Calculated properties

BiAlMo2Nb4 [Pmmm] by r2SCAN meta-GGA → volume per atom 17.6 Å^3/atom
InSn2Bi [Pmmn] by r2SCAN+rVV10 → formation enthalpy 0.02 eV/atom
trigonal Mg$_{6}$Ti$_{8}$N$_{9}$ [P$\bar{3}$m1] by r2SCAN meta-GGA → net spin moment 0.00 Bohr magnetons per atom
CaB2TeO6 [P-31c] by r2SCAN meta-GGA → volume per atom 11.8 Å^3/atom